DFT results

[RPBE at r2SCAN's lattice] zinc-blende gallium monoarsenide (F-43m), Cu-Si pair (Cu_Ga–Si_Ga), charge -1, Cs symmetry: mean distance from Si to 4 As neighbours (for the defect's Si, 64-site cell, one k-point) = 2.394 Å